First-principles data

monoclinic YCuPbS3 (space group P21/m) by MS2 (remark: doubtful: it includes the strain energy of another functional's geometry) → formation energy -1.19 eV/atom
tetragonal HfPtO4 (space group I41md) by SCAN (remark: doubtful: it includes the strain energy of another functional's geometry) → formation energy -2.27 eV/atom